First-principles data

| compound | case | method | remark | segregation energy from its most stable site in bulk Ru (negative if bound) (most stable site) [eV] |
|---|---|---|---|---|
| Co at the Σ7 (0001) twist grain boundary in hcp Ru | 0.75 solute atoms per nm² | RPBE | the same calculation in r2SCAN missed its lab check | -0.21 |